## MnNiAl4 (I41/amd, #141)
r2SCAN results
remark: the magnetic order is undecided
magnetic moment: 0.00 μB per atom

## cubic Laves phase LuCo2 (Fd-3m, #227)
r2SCAN results
magnetic moment: 0.73 μB per atom

## NbTeS4 (Cmc21, #36)
vdW-DF3-opt2 results
magnetic moment: 0.00 μB per atom

## Ir2TiAl (I4/mmm, #139)
r2SCAN results
magnetic moment: 0.00 μB per atom

## ReTe2 (P-1)
vdW-DF-cx results
magnetic moment: 0.00 μB per atom

## NaAgIn2Se4 (R-3m, #166)
r²SCAN+rVV10 results
magnetic moment: 0.00 μB per atom

## Al4Zr3O12 (P4/nbm, #125)
r2SCAN results
magnetic moment: 0.00 μB per atom

## CsIn3Sb2Te2 (I-4m2, #119)
r²SCAN+rVV10 results
magnetic moment: 0.00 μB per atom